Calculated properties

According to DD-r²SCANH, CsGaCdBr6 [P312] has a theoretical VBM–CBM gap of 5.3 eV. According to WC, WCrB$_{2}$ [Amm2] has a theoretical VBM–CBM gap of 0.0 eV. According to DD-r²SCANH, methane (CH$_{4}$) [I-43m] (at p = 1.5 GPa) has a theoretical VBM–CBM gap of 12.7 eV. According to HSE06 hybrid DFT, Ba$_{2}$MgS$_{2}$Br$_{2}$ [I4/mmm] (+2% biaxial (100) strain at constant perpendicular cell length) has a theoretical VBM–CBM gap of 3.4 eV. According to PBE0, AuInI$_{4}$ [I-4] has a theoretical VBM–CBM gap of 3.3 eV. At the HSE06 hybrid DFT level, Na$_{2}$H$_{2}$ClF$_{3}$ [Pm] (+4.5% biaxial strain parallel to (001)) shows a theoretical VBM–CBM gap of 6.3 eV. At the HSE06 hybrid DFT level, Ti$_{2}$RhSi$_{2}$ [P4/mbm] shows a theoretical VBM–CBM gap of 0.0 eV. At the HSE06 hybrid DFT level, Sc2InGaN4 [Cmmm] (+3.6% biaxial strain in the (100) plane, other dimensions held) shows a theoretical VBM–CBM gap of 0.8 eV. At the r2SCAN meta-GGA level, Ti$_{2}$AgCuGa$_{2}$ [P-6m2] (at p = 12 GPa) shows a theoretical VBM–CBM gap of 0.0 eV. According to DFT (PBEsol), LaCo3Pd2 [Cmmm] has a theoretical VBM–CBM gap of 0.0 eV. At the HSE06 hybrid DFT level, ZnInGaSeS$_{2}$Te [P1] shows a theoretical VBM–CBM gap of 2.1 eV. At the HISS level, Ti$_{2}$VAg [P4$_{2}$/mmc] shows a theoretical VBM–CBM gap of 0.0 eV.